Al4Cu2Rh [Cmmm] was studied in rSCAN, where its N(E) within ~0.2 eV of E_F equals 0.235 states/eV per atom.